First-principles data

bare Cu(111), bis(cyclopentadienyl)ruthenium adsorbed on a full inhibitor layer of 3-hexyne (bound by hexyne → C6H9* + ½ H2; 2.7 per nm²), less one molecule per cell,, 1.48 nm² cell, gas at 10 Pa / transition-state theory on optB88-vdW//r2SCAN+rVV10 (remark: not checked against measurements; with estimated vibrations) / lg θeq for molecular adsorption at 250 °C, with no reactions considered: -3.6